(110) cubic indium(III) nitride surface, slab thickness = 7.1 Å / PBEsol / EA: 4.7 eV; vs expt.: InN (P63mc): electron affinity = 5.8 eV (approximate value)
In$_{5}$GaTe$_{5}$Se, sheet / PBEsol / E$_{mix}$ (reference: In$_{5}$GaSe$_{6}$ and In$_{5}$GaTe$_{6}$ sheets of the same type): 11.99 meV/atom
ordered Hf$_{0.5}$Zr$_{0.5}$GeO$_{4}$ in I$\bar{4}$m2, No. 119 / PBE / mass density: 6.224 g/cm^3 / average nearest-neighbor distance ⟨d$_{NN}$⟩: 1.837 angstrom / lattice parameter a: 6.765 angstrom / lattice parameter c: 6.331 angstrom / mean Ge–neighbor distance (4 nearest neighbors): 1.776 angstrom
(010) Ag$_{2}$CuAl$_{2}$ surface in Immm, No. 71, slab thickness = 3.9 Å / r2SCAN (remark: doubtful: it includes the strain energy of another functional's geometry) / specific surface energy: 1.2 J/m2